Computed values

r2SCAN+rVV10 run on vitreous ZrO₂, reaction Zr-O + H2 → Zr-H + H-O of one molecule with one Zr-O bond, in the pre-reaction complex at one representative 2.02 Å Zr–O bond, attacked Zr coordinated by 7 O, leaving O by 3 Zr at 107° and 145° to that bond (remark: a learned potential made the glass) finished: distance of the departing oxygen atom from the attacked zirconium atom = 2.03 Å, distance from the molecule-derived attacking H to the attacked Zr site = 2.68 Å, r(attacking H···transferred H) = 0.76 Å, leaving O–transferred H separation = 2.58 Å